{"compound": "Al6AsP2Sb3", "space_group": "Cm", "system": "uniaxial [001] strain of -1.6%", "method": "DFT-PBE", "conduction-band effective mass [m_0]": 0.13}
{"compound": "Ta2SnTiO8", "space_group": "I-42m", "method": "DFT-PBE", "remark": "doubtful", "conduction-band effective mass [m_0]": 1.09}
{"compound": "TiHf3O8", "space_group": "Pmm2", "method": "DFT-r2SCAN", "remark": "doubtful", "conduction-band effective mass [m_0]": 3.36}
{"compound": "HgCdMgTe3", "space_group": "P3m1", "method": "DFT-PBE", "conduction-band effective mass [m_0]": 0.04}